| Compound | Symmetry | Case | Theory | Result | experiment |
|---|---|---|---|---|---|
| RuPtAl2 | P4/mmm | - | r2SCAN | enthalpy of formation -0.98 eV atom⁻¹ | - |
| Pa2Fe3Co | R-3m | - | r2SCAN | hyperbolic window width ΔE 0.00 eV; C* (CIE L*C*h) 1; lightness in CIE L*a*b* colour space 82; CIELAB a* 1; b* value 1; smallest principal plasma frequency ħω_p 2.14 eV | - |
| PbThTe3 | Fddd | temperature: 300 | r2SCAN | c-axis lattice thermal conductivity at 300 K from the Boltzmann transport equation with r2SCAN 0.66 W/m-K | - |
| zinc-blende beryllium selenide | - | - | r2SCAN | theoretical energy gap 3.12 eV | band gap 4.2 eV |